{"compound": "GeMn4Se2", "space_group": "I4/mmm, #139", "method": "r2SCAN meta-GGA", "ρ [g/cm³]": 4.92, "decomposition energy (negative if stable) [meV/atom]": 46, "cohesive energy [eV per atom]": 3.69}
{"compound": "LiMnAs", "space_group": "P4/nmm", "system": "transition: Néel", "method": "r2SCAN linear response", "Weiss temperature from linear-response exchange parameters [K]": -3119}